DFT results

| compound | symmetry | method | result |
|---|---|---|---|
| Sr2CaSnS4 | P2/m | r²SCAN+rVV10 | DOS effective mass md* of the conduction band 0.66 m0; conduction-band effective DOS at 300 K 1.3e+19 cm^-3; energy separation between the two lowest conduction bands 0.01 eV; effective hole mass 0.71 m0; valence-band density-of-states effective mass 0.73 m0; effective valence band density of states (300 K) 1.6e+19 cm^-3 |
| Cs3La2TbS6 | C2/m | r²SCAN+rVV10 | DOS effective mass md* of the conduction band 1.3 m0; conduction-band effective DOS at 300 K 3.5e+19 cm^-3; energy separation between the two lowest conduction bands 0.43 eV; effective hole mass 1.5 m0; valence-band density-of-states effective mass 3.0 m0; effective valence band density of states (300 K) 1.3e+20 cm^-3 |
| BaYBr5 | C2/c | r²SCAN+rVV10 | DOS effective mass md* of the conduction band 3.9 m0; conduction-band effective DOS at 300 K 1.9e+20 cm^-3; energy separation between the two lowest conduction bands 0.09 eV; effective hole mass 3.8 m0; valence-band density-of-states effective mass 8.1 m0; effective valence band density of states (300 K) 5.8e+20 cm^-3 |
| Cs2RbK3Br6 | C2/m | r²SCAN+rVV10 | DOS effective mass md* of the conduction band 0.38 m0; conduction-band effective DOS at 300 K 6e+18 cm^-3; energy separation between the two lowest conduction bands 0.74 eV; effective hole mass 3.7 m0; valence-band density-of-states effective mass 5.5 m0; effective valence band density of states (300 K) 3.2e+20 cm^-3 |
| pseudowollastonite-type strontium germanate | C2/c | DFT-r2SCAN | DOS effective mass md* of the conduction band 0.45 m0; conduction-band effective DOS at 300 K 7.6e+18 cm^-3; energy separation between the two lowest conduction bands 1.26 eV; effective hole mass 4.4 m0; valence-band density-of-states effective mass 6.3 m0; effective valence band density of states (300 K) 3.9e+20 cm^-3 |
| BaNiF5 | P212121 | r²SCAN+U | DOS effective mass md* of the conduction band 12 m0; conduction-band effective DOS at 300 K 1e+21 cm^-3; energy separation to the next conduction band of the same spin 0.00 eV; separation between Ec↑ and Ec↓ 1.52 eV; effective hole mass 4.9 m0; valence-band density-of-states effective mass 3.0 m0 |
| CsRb2PaS4 | C2/m | r²SCAN+rVV10 | DOS effective mass md* of the conduction band 15 m0; conduction-band effective DOS at 300 K 1.5e+21 cm^-3; energy separation between the two lowest conduction bands 0.00 eV; effective hole mass 2.0 m0; valence-band density-of-states effective mass 3.5 m0; effective valence band density of states (300 K) 1.6e+20 cm^-3 |
| ZrSe2 (zirconium diselenide) | P63/mmc | r²SCAN+rVV10 | DOS effective mass md* of the conduction band 6.4 m0; conduction-band effective DOS at 300 K 4e+20 cm^-3; energy separation between the two lowest conduction bands 0.00 eV; effective hole mass 0.42 m0; valence-band density-of-states effective mass 0.95 m0; effective valence band density of states (300 K) 2.3e+19 cm^-3 |
| aubertite (CuAl(SO4)2Cl·14H2O) | - | r²SCAN+rVV10 | DOS effective mass md* of the conduction band 4.4 m0; conduction-band effective DOS at 300 K 2.3e+20 cm^-3; energy separation to the next conduction band of the same spin 2.87 eV; separation between Ec↑ and Ec↓ 2.86 eV; valence-band density-of-states effective mass 11 m0; effective valence band density of states (300 K) 9.5e+20 cm^-3 |
| Y6AmO12 | R-3 | DFT-r2SCAN | DOS effective mass md* of the conduction band 3.9 m0; conduction-band effective DOS at 300 K 1.9e+20 cm^-3; energy separation to the next conduction band of the same spin 1.07 eV; separation between Ec↑ and Ec↓ 1.55 eV; effective hole mass 8.9 m0; valence-band density-of-states effective mass 8.6 m0 |
| Ra2Cu2VF12 | P-1 | r²SCAN+U | DOS effective mass md* of the conduction band 28 m0; conduction-band effective DOS at 300 K 3.7e+21 cm^-3; energy separation to the next conduction band of the same spin 0.06 eV; effective hole mass 32 m0; valence-band density-of-states effective mass 19 m0; effective valence band density of states (300 K) 2e+21 cm^-3 |
| NaBaPO4 | P3m1 | DFT-r2SCAN | DOS effective mass md* of the conduction band 0.51 m0; conduction-band effective DOS at 300 K 9e+18 cm^-3; energy separation between the two lowest conduction bands 1.11 eV; effective hole mass 3.0 m0; valence-band density-of-states effective mass 4.8 m0; effective valence band density of states (300 K) 2.7e+20 cm^-3 |
| C4H9B5La2O15 | Cc | r²SCAN+rVV10 | DOS effective mass md* of the conduction band 15 m0; conduction-band effective DOS at 300 K 1.5e+21 cm^-3; energy separation between the two lowest conduction bands 0.00 eV; effective hole mass 15 m0; valence-band density-of-states effective mass 8.5 m0; effective valence band density of states (300 K) 6.2e+20 cm^-3 |
| Ra2FeTaO6 | Fm-3m | r²SCAN+U | DOS effective mass md* of the conduction band 10 m0; conduction-band effective DOS at 300 K 8e+20 cm^-3; energy separation to the next conduction band of the same spin 0.00 eV; effective hole mass 1.3 m0; valence-band density-of-states effective mass 2.8 m0; effective valence band density of states (300 K) 1.2e+20 cm^-3 |
| CaMg2MnH8 | P-3m1 | DFT-r2SCAN | DOS effective mass md* of the conduction band 3.2 m0; conduction-band effective DOS at 300 K 1.4e+20 cm^-3; energy separation to the next conduction band of the same spin 2.43 eV; effective hole mass 4.1 m0; valence-band density-of-states effective mass 9.5 m0; effective valence band density of states (300 K) 7.4e+20 cm^-3 |
| NaLiVBr6 | C2 | r²SCAN+U+rVV10 | DOS effective mass md* of the conduction band 1.7 m0; conduction-band effective DOS at 300 K 5.4e+19 cm^-3; energy separation to the next conduction band of the same spin 0.02 eV; separation between Ec↑ and Ec↓ 1.09 eV; effective hole mass 2.0 m0; valence-band density-of-states effective mass 1.2 m0 |